With r2SCAN, we obtain for interstitial H near the monoclinic ZrO$_{2}$(001)/amorphous SiO$_{2}$ interface (0.1 Å into the amorphous SiO2 from interface 1, bonded to 1 O at charge +1, bonded to 1 Si + 1 Zr at charge -1) (remark: one site in one model; one charge is only metastable; the H stays a proton, with its electrons on the stack's own atoms; a charge may be bound only by the small cell; the same calculation in HSE06 missed its lab check) a transition level above valence band of monoclinic ZrO2 (+1/0) of 4.48 eV.